When the aqueous cleavage of the Si-O bond of Si(CH3)(OH)2-OSiH3 (a cluster model of a low-k organosilicate) by water (helped by F⁻) (1 M etchant, 3 more waters treated explicitly, associative channel) is calculated with ωB97M-V/C-PCM//B3LYP-D4 (remark: this method missed its lab check; the change with temperature is unreliable; a lower path may exist), the decadic logarithm of the Eyring–Polanyi rate per bond in s⁻¹ at 80 °C with etchant at 1 mol dm⁻³ is -2.6. We ran RPBE//r²SCAN+rVV10 on the etch step (*Si)SiF3 + F2(g) → *SiF + SiF4(g) (F2 breaking the last Si-Si back bond; once the site has reacted with 2 F2) on F-terminated Si0.5Ge0.5(100)-(2×1) surface with one F per dimer atom (site with one Si initially bonded to three F (1.56, 1.59, 1.60 Å) and one Si (2.34 Å), cell area 1.22 nm²) (remark: not checked against measurements; one random arrangement of the alloy) and found that its reactant adsorption energy before reaction (negative means binding) is 0.13 eV and its net reaction energy including product desorption, relative to the separated reactants is -7.82 eV.